- HfTi2AlC4 (Pmmm): DFT (PBEsol) density of states within about 0.2 eV of the Fermi level 0.364 states/eV per atom, shear modulus (Hill average) 132.4 GPa, Young's modulus (Hill average) 335.0 GPa, Poisson's ratio (Hill average) 0.265, longitudinal speed of sound in a polycrystal 7.743 km/s, transverse speed of sound in a polycrystal 4.379 km/s
- Zr4N3 (R-3m): r2SCAN+SOC density of states within about 0.2 eV of the Fermi level 0.533 states/eV per atom
- TaPt2Ag (I4/mmm): BEEF-vdW density of states within about 0.2 eV of the Fermi level 0.532 states/eV per atom, mean Fermi velocity 2.735 10⁵ m/s, Drude plasma energy (mean over directions) 2.941 eV, Drude plasma energy (in the basal plane) 2.934 eV, Drude plasma energy (along c) 2.953 eV, resistivity times mean free path, ρλ (mean over directions) 21.99 10⁻¹⁶ Ω m²
- Mo2N (P63/mmc): DFT-LDA density of states within about 0.2 eV of the Fermi level 0.810 states/eV per atom
- RhPt5 (Cmmm), -3% biaxial strain in the (010) plane: HSE06 hybrid DFT density of states within about 0.2 eV of the Fermi level 1.175 states/eV per atom, energy relative to the unstrained cell 29.68 meV/atom, mean in-plane stress, positive in tension -11.46 GPa
- RaSrF2 (R-3m): r2SCAN meta-GGA density of states within about 0.2 eV of the Fermi level 0.235 states/eV per atom, mean Fermi velocity 2.927 10⁵ m/s
- ZrRh2Li (P4/mmm): r2SCAN meta-GGA density of states within about 0.2 eV of the Fermi level 0.434 states/eV per atom, mean Fermi velocity 5.332 10⁵ m/s
- Ag (Fm-3m), +1.5% biaxial strain in the (110) plane: r2SCAN meta-GGA density of states within about 0.2 eV of the Fermi level 0.260 states/eV per atom, mean Fermi velocity 14.66 10⁵ m/s, Drude plasma energy (mean over directions) 9.276 eV, resistivity times mean free path, ρλ (mean over directions) 8.591 10⁻¹⁶ Ω m², energy relative to the unstrained cell 3.275 meV/atom, mean in-plane stress, positive in tension 2.235 GPa [experimental value: unstrained Ag (Fm-3m): plasma energy 8.88 eV (Drude fit to reflectance)]
- CaCu4In (F-43m), -0.75% [001] uniaxial strain: HSE06 hybrid DFT density of states within about 0.2 eV of the Fermi level 0.390 states/eV per atom, energy relative to the unstrained cell 0.243 meV/atom, uniaxial stress, positive in tension -0.637 GPa
- VO2 (P6_3mc): rVV10+SOC density of states within about 0.2 eV of the Fermi level 0.685 states/eV per atom, largest spin moment on one atom 0.972 μB, largest orbital moment on one atom, in size 0.008 μB
- NiGa2O4 (P-3m1): rVV10+SOC density of states within about 0.2 eV of the Fermi level 0.172 states/eV per atom, largest spin moment on one atom 1.521 μB, largest orbital moment on one atom, in size 0.115 μB
- CaYZn2 (Fm-3m): HSE12s+SOC density of states within about 0.2 eV of the Fermi level 0.525 states/eV per atom, mean Fermi velocity 6.435 10⁵ m/s